DFT results

Formula  Symmetry  Case  Functional  Remark  Result
a-MoO₃ surface (4.1 OH nm⁻²) representing the native oxide of molybdenum  -  reaction [C2H5O]* + Hf(NMe2)4 → NMe2* + [C2H5O]Hf(NMe2)3 (Hf(NMe2)4 = tetrakis(dimethylamido)hafnium) at a full inhibitor layer of ethanol (bound by EtOH + OH* → C2H5O* + H2O; 3.4 per nm²), at a gas pressure of 10 Pa, in a 1.46 nm² simulation cell  transition-state theory on rev-vdW-DF2//r²SCAN+rVV10  not checked against measurements; one patch of a glass that a learned potential made; with estimated vibrations  EA (Arrhenius) for volatile product desorption at 250 °C 0.97 eV; log10 of the rate coefficient for desorption of the gaseous product in s⁻¹ at 250 °C 10.2
zincblende SiGe  -  hydrogen–vacancy defect pair (Hᵢ–V_Si), an ordered alloy, charge -1, spin 1, about C3v symmetry, nucleus: Si with 4 Ge at 2.40 to 2.43 Å, 2.43 Å from the atom with the most spin, mean of 6 alike  HSE06  -  net spin within the atom's Voronoi cell 0.057 electrons; l = 0 projected spin population in the atom's PAW sphere 0.003 electrons; integrated p spin density inside the atomic PAW sphere 0.016 electrons; d-orbital spin population in the atom's PAW sphere 0.003 electrons
Y₃Cu₄Ge₄  Immm  r2SCAN-relaxed structure, a < b < c  GGA-PBEsol  -  Sharvin conductance per unit area through the (111) plane 0.284 ×10¹⁵ S/m²
nitrogen vacancy near the Si₂N₂O/Si(001) interface  -  2.6 Å deep in the a-Si₂N₂O layer measured from interface 2, bonded to 3 Si  HSE06  one site in one model; the defect moves or rebonds away from this site; a lower state of another sort isn't counted; this method missed its lab check  (+1/0) charge transition level above the Si VBM 0.91 eV; Ec − E(+1/0), Si 0.21 eV; (+1/0) charge transition level above the a-Si₂N₂O VBM 2.60 eV; trap level (+1/0) below EC of a-Si₂N₂O 2.41 eV
isolated TiO₂(100) slab of 6 cation layers cleaved from bulk anatase (I41/amd)  -  unpassivated  r²SCAN on r²SCAN+rVV10 geometries  not checked against measurements  surface energy (mean of both faces) 0.76 J/m²; magnitude of the vacuum-level step across the film 0.00 eV
the aqueous conversion of [Ga(CH3S)(H2O)5]²⁺ (octahedral, singlet, ligand bound by 1 thiol S) to [Ga(CH3S)(H2O)4]²⁺ (trigonal bipyramidal, singlet, ligand bound by 1 thiol S)  -  balanced by liquid water; ligand, in any protonation state: methanethiolate  ωB97M-V/SMD//B3LYP-D4 with no outer waters  not checked against measurements  ΔG°(25 °C) 17.0 kJ/mol
diamond-cubic Ge  Fd-3m  In on Ge's site, in its lowest form at each charge  HSE06  -  E_f(strained) − E_f(unstrained) for q = -1 at EF = E_VBM, hydrostatic ΔV/V0 = -1.5% 79 meV; E_f(strained) − E_f(unstrained) for q = -1 at EF = E_VBM, hydrostatic ΔV/V0 = +1.5% -78 meV; change in defect formation energy at -2% biaxial strain in the (001) plane for charge state -1, with the Fermi level at the VBM 34 meV; change in defect formation energy at +2% biaxial strain in the (001) plane for charge state -1, with the Fermi level at the VBM -316 meV; ΔE^f (q = -1, EF = Ev, σ ∥ [110], ε = -1%) -35 meV; ΔE^f (q = -1, EF = Ev, σ ∥ [110], ε = +1%) -77 meV
interstitial O in amorphous In-Ga-Zn oxide (In:Ga:Zn = 2:1:3)  -  at a site where it rests at charge 0 as a peroxide ion, with O bonded to In at 2.16 Å, In at 2.25 Å, In at 2.29 Å, and O bonded to Zn at 2.07 Å, Zn at 2.10 Å  r²SCAN  a learned potential made the glass; not checked against measurements, and a related check on crystals missed; a single hole may be bound too weakly; one site in one model; includes a lasting rearrangement of the glass; a lower form of another sort isn't counted  effective electron–electron correlation energy U -0.67 eV
a-InGaZnO₄ model prepared by cooling at 270 K/ps  -  In atom (neighbours O at 2.03, 2.13, 2.14, 2.14 and 2.59 Å; nearest metal In at 3.15 Å; 5.29 Å from the defect) at an O vacancy holding one H (charge 0; as H on metal; the missing O was bonded to 2 In, 1 Ga and 1 Zn; nearest metals Ga at 1.8 Å, Zn at 1.8 Å, In at 2.3 Å, In at 3.5 Å and In at 3.6 Å)  r²SCAN  a learned potential made the glass; this form is never the stable one in HSE06  site-projected s spin magnetisation (PAW sphere) 0.010 electrons; p component of the local spin magnetization in the PAW sphere 0.013 electrons; d-orbital spin population in the atom's PAW sphere 0.008 electrons
dissociative electron ionisation of isolated TiF₄(CO) (products: TiF₄, CO⁺, 2 e⁻)  -  -  r²SCAN-D4//ωB97X-D3(BJ)  not checked against measurements  0 K thermochemical limit for the reaction 13.97 eV
chlorine at the Σ5 [001](310) symmetrical tilt grain boundary in fcc copper  -  substitutional solute on the Cu site, 1.24 atoms nm⁻²  LAK + Landauer transport  the same calculation in r2SCAN missed its lab check on pure metals' clean boundaries; may not be converged  segregation-induced change in GB specific resistance 0.167 fΩ m²; specific resistance 0.324 fΩ m²; ⟨R⟩, average electron reflection probability 27.0 %; area-normalized Landauer conductance 0.8329 ×10¹⁵ S/m²
O vacancy in amorphous In–Ga–Zn–O with a cation ratio In:Ga:Zn of 3:2:1  -  simulation cell of 174 atoms, sample ID 6  r²SCAN  a learned potential made the glass; not checked against measurements  ⟨E⟩ over all locally relaxed O sites minus E of the most stable configuration found, charge state +2 1.48 eV; σ(E) across all O sites, charge state +2, local relaxation only 0.75 eV
isolated S atom on suspended monolayer h-BN with one N monovacancy  -  at the top of the barrier to passing through, sides of the relaxed defect inequivalent, one called upper  RPBE-D3(0) on r²SCAN+rVV10 geometries  -  net spin moment 1 Bohr magnetons
bare Rh(111)  -  Cl atom (in BCl2; bonded to B, and to Rh of the surface; one of 2 alike) of reacted BCl3 (split into BCl2 (on Rh) and Cl (on Rh)), coverage 1.01 per nm²  RPBE ΔSCF on r²SCAN+rVV10 geometries  not checked against measurements; other products may be lower  Cl 2p3/2 binding energy shift relative to Cl bonded to B in gas-phase BCl₃ (work function of the adsorbate-free surface added) -2.95 eV
non-crystalline SiO₂ with 4.1 surface OH groups per square nanometer  -  reaction O-H* + MoCl5 → O-MoCl4* + HCl at a full inhibitor layer of butyltrihydroxysilane (bound by Si(nBu)(OH)3 + H* → SiC4H11O2* + H2O; 2.8 per nm²), at a gas pressure of 10 Pa, in a 1.45 nm² simulation cell  transition-state theory on optB88-vdW//r²SCAN+rVV10  not checked against measurements; one patch of a glass that a learned potential made; the slab has a lower form; with estimated vibrations  decadic logarithm of the rate coefficient in s⁻¹ for reaction out of the adsorbed state at 400 °C 0.2
Si(111) covered by 1 ML H (one per top Si atom)  -  etch step Cl(g) → Cl (on the site's own Si), with the surface's Si-Si (the named bond) parted (the first reaction of Cl• near the Si-Si back bond of (*Si)2SiCl2; once the site has reacted with 1 HCl), surface unit cell of 1.15 nm²  rev-vdW-DF2//r²SCAN+rVV10  r2SCAN+rVV10 missed its lab check on barriers; a barrierless path may exist; another bond may react more easily; its electronic state is in doubt; semilocal DFT tends to lower or remove radicals' barriers; the etchant has already bound at the start; the path was followed in a higher electronic state; the saddle may be that of another motion; without the halogen atom's spin-orbit coupling  transition-state energy vs. reactants at infinite separation -1.33 eV
substitutional Nb at the Al site 4.4 Å below the Al/Ir-terminated IrAl(110) surface  -  -  rev-vdW-DF2  -  Δz of Nb from the topmost clean-surface atoms (positive outward) -4.31 angstrom; displacement Δr of Nb from its nominal lattice site 0.08 angstrom; Nb–Ir nearest-neighbour distance 2.58 angstrom; Nb–Al nearest-neighbour distance 3.00 angstrom; Bader charge of the niobium atom 1.50 e; maximum host-atom displacement Δr_max 0.15 angstrom
wurtzite ZnO  P63mc  Cu on Zn's site next to a vacancy of O, charge +2, spin 1/2, about Cs symmetry, nucleus: O with 1 Cu at 1.85 Å and 3 Zn at 1.97 to 2.02 Å, 1.85 Å from the atom with the most spin, mean of 2 alike  HSE06  -  isotropic ¹⁷O hyperfine constant A_iso -14.2 MHz; oxygen-17 anisotropic hyperfine constant b, defined by A∥ = a + 2b -12.6 MHz; ¹⁷O CQ -1.13 MHz; EFG asymmetry parameter η 0.66; net spin within the atom's Voronoi cell 0.068 electrons; l = 0 projected spin population in the atom's PAW sphere 0.002 electrons
isolated system of one neutral vanadium atom and one neutral thallium atom  -  most stable electronic state found within the spin-unrestricted approach  scalar-relativistic r²SCAN  -  ⟨S²⟩ at 2.2 Å 12.01; ⟨S²⟩ at 2.4 Å 12.01
single adatom of Pt on a one-layer-thick MoS₂ sheet  -  -  GGA-PBEsol  the same calculation in r2SCAN+rVV10 missed its lab check on metal adatoms  adsorption energy referenced to the isolated gas-phase atom (negative if bound) -3.607 eV
Mg_Ru in Ru(101̄0) (site depth 4.6 Å)  -  -  BEEF-vdW on rescaled rev-vdW-DF2 geometries  the same calculation in rev-vdW-DF2 missed its lab check on pure metals  formation energy of substitutional Mg on the Ru site (referenced to the elemental solids) 0.57 eV
the gas-phase dissociative electron attachment e⁻ + SnMeF → SnF + CH3⁻  -  -  B2GP-PLYP-D3(BJ)//ωB97X-D3(BJ)  not checked against measurements  0 K thermochemical limit for the reaction 2.42 eV
pre-reaction complex of the gas-phase silylation AlCl₃ + SiHCl₃ → Al(SiCl₃)Cl₂ + HCl  -  singlet state  ωB97M-V//ωB97X-D3(BJ)  not checked against measurements  298 K enthalpy referenced to the isolated reactants -36.6 kJ/mol
gas-phase reaction TiCl4 → TiCl3 + Cl  -  -  a collision-limit estimate on CCSD(T)//PBE0-D3(BJ) with Lindemann falloff  not checked against measurements  log10 of an upper bound on the rate constant in s⁻¹ at 300 °C, in 100 Pa of N₂ -17.6